compound	space group	functional	shortest distance from In to its first shell of neighbours [Å]	longest distance from In to its first shell of neighbours [Å]
monoclinic ordered Sc<sub>0.75</sub>Al<sub>0.125</sub>In<sub>0.125</sub>N	P2/m, no. 10	PBE	2.273	2.293
Au9InSn2	P2	r2SCAN	2.883	3.117
ScInN2	C2/m	PBEsol	2.279	2.330
monoclinic InGaS<sub>3</sub>	C2/m, no. 12	r2SCAN	2.553	2.848
In2GeSiO7	Cm	PBEsol	2.085	2.267
monoclinic In<sub>2</sub>Ga<sub>3</sub>AlSb<sub>6</sub>	Cm, no. 8	PBE	2.816	2.845
monoclinic ordered Sc<sub>0.75</sub>In<sub>0.25</sub>N	C2/m, no. 12	PBEsol	2.312	2.319
Cu2In3	C2/m	r2SCAN	2.721	2.768
In3Ag5O4	C2/m	PBE	2.253	2.371
AgIn	Pm	r2SCAN	2.865	4.039
monoclinic AgZn<sub>2</sub>InSe<sub>4</sub>	Pm, no. 6	LDA	2.500	2.635
monoclinic ordered In<sub>0.75</sub>Al<sub>0.25</sub>N	Pm, no. 6	PBE	2.132	2.241
monoclinic ordered Sc<sub>0.5</sub>In<sub>0.25</sub>Ga<sub>0.25</sub>N	P2<sub>1</sub>/m, no. 11	PBEsol	2.276	2.320
monoclinic InS	C2/m, no. 12	PBE+D3(BJ)	2.553	2.777
Sc2In2Al3N7	Cm	PBEsol	2.206	2.353
monoclinic YSc<sub>2</sub>InN<sub>4</sub>	P2/m, no. 10	PBE	2.374	2.423
monoclinic InGa<sub>5</sub>Se<sub>4</sub>S<sub>2</sub>	Cm, no. 8	PBE+D3(BJ)	2.516	2.634
monoclinic In<sub>2</sub>Ga<sub>3</sub>AlP<sub>6</sub>	Cm, no. 8	PBEsol	2.507	2.541
InGa3Al2N6	Cm	r2SCAN	2.084	2.129
monoclinic ordered In<sub>0.75</sub>Ga<sub>0.25</sub>As<sub>0.25</sub>Sb<sub>0.75</sub>	Cm, no. 8	PBEsol	2.650	2.827
monoclinic In<sub>5</sub>Al<sub>2</sub>N<sub>7</sub>	C2, no. 5	PBEsol	2.137	2.175
ScInYGaN4	P2/m	PBEsol	2.234	2.434
Nb2CoInS2	Pm	PBE	2.570	2.925
monoclinic ordered Ga<sub>0.5</sub>In<sub>1.5</sub>O<sub>3</sub>	Cm, no. 8	PBE	2.040	2.451
monoclinic ordered InP<sub>0.375</sub>As<sub>0.25</sub>Sb<sub>0.375</sub>	Pm, no. 6	PBEsol	2.538	2.816
monoclinic ordered CuIn<sub>0.5</sub>Ga<sub>0.5</sub>O<sub>2</sub>	P2/m, no. 10	LDA	2.133	2.164
monoclinic Sc<sub>3</sub>In<sub>2</sub>AlN<sub>6</sub>	C2/m, no. 12	PBE	2.277	2.328
monoclinic In<sub>4</sub>Sn	C2/m, no. 12	PBE	3.301	3.631
monoclinic ordered In<sub>0.5</sub>Ga<sub>0.5</sub>N	Cm, no. 8	PBE	2.132	2.202
monoclinic In<sub>3</sub>P<sub>2</sub>As	Cc, no. 9	PBEsol	2.542	2.627
monoclinic ordered In<sub>0.5</sub>Ga<sub>0.5</sub>As<sub>0.5</sub>Sb<sub>0.5</sub>	Pm, no. 6	PBE	2.661	2.827